DFT results

| crystal | space group | system | theory | result |
|---|---|---|---|---|
| NiMg2O3 | Immm | uniaxial strain ∥ [100]: -1% | hybrid DFT (HSE06) | frequency of the highest optical mode at Γ in the computed cell 584.3 cm-1; highest spin magnetic moment among all atomic sites 1.716 μ_B; ΔE vs. the undeformed cell 0.920 meV atom⁻¹; uniaxial stress (tension positive) -3.233 GPa |
| CuRb4KO2Se | P4/mmm | - | MACE-MPA-0 (machine-learned potential) | mean atomic volume 31.2 A^3/atom |